Computed values

1. ScCoSi (P4/nmm): HISS calculated band-gap energy 0.00 eV
2. TaVCrRu (P4mm): MACE-MPA-0 (machine-learned potential) modulus of rigidity (Hill average) 106.9 GPa, Hill-averaged Young's modulus 281.1 GPa, C11 440.9 GPa, C12 155.4 GPa, C13 163.9 GPa, C33 420.1 GPa
3. Co₂AlGe (P4/mmm): optB88-vdW V/N 11.9 Å3/atom
4. ordered BeS₀.₂Te₀.₈ (R3m): r²SCAN hole conductivity effective mass (directional harmonic mean) 0.325 m_e